First-principles data

indium monoantimonide, Sb-site As (AsSb), 1-in-16 replacement
functional: r2SCAN meta-GGA
a-axis lattice constant: 6.530 Å
average distance from the dopant site to its 4 nearest neighbors: 2.688 Å
change in average atomic volume: -1.214 %

high-temperature tetragonal niobyl phosphate, P-site Si (SiP), 1-in-4 replacement
functional: DFT (PBE)
a-axis lattice constant: 6.528 Å
lattice constant c: 4.155 Å
average distance from the dopant site to its 4 nearest neighbors: 1.628 Å
change in average atomic volume: 0.569 %

PdNi [C2/m], Ag substituting for Ni, 8.33% Ag
functional: DFT (PBEsol)
a-axis lattice constant: 8.800 Å
b lattice parameter: 2.676 Å
lattice constant c: 4.484 Å
average distance from the dopant site to its 12 nearest neighbors: 2.674 Å
change in average atomic volume: 2.095 %

1T-stannic sulfide, Sn-site Hf (HfSn), 1-in-9 replacement
functional: PBE+D3(BJ)
a-axis lattice constant: 3.665 Å
lattice constant c: 5.827 Å
average distance from the dopant site to its 6 nearest neighbors: 2.569 Å
change in average atomic volume: 0.150 %

Mo2SSe3 [P-3m1], Sn substituting for Mo (next to 3 S and 3 Se), 1 in 12
functional: r²SCAN+D3(BJ)
a-axis lattice constant: 3.310 Å
lattice constant c: 25.59 Å
average distance from the dopant site to its 6 nearest neighbors: 2.639 Å
change in average atomic volume: 2.264 %

Hf2Zr2N3 [R3m]
functional: DFT (PBE)
a-axis lattice constant: 3.220 Å
lattice constant c: 31.95 Å
volumetric mass density: 10.09 g cm⁻³
mean nearest-neighbor separation: 2.264 Å
shortest interatomic contact: 2.237 Å

tetragonal hafnium dioxide, (001) biaxial strain, ε$_{∥}$ = -3%
functional: DFT (PBEsol)
a-axis lattice constant: 3.446 Å
lattice constant c: 5.233 Å

Ba2LaNbO6 [C2/m]
functional: DFT (PBE)
a-axis lattice constant: 10.61 Å
b lattice parameter: 6.138 Å
lattice constant c: 6.205 Å
volumetric mass density: 6.054 g cm⁻³
mean nearest-neighbor separation: 2.199 Å
β angle of the conventional unit cell: 125.1 °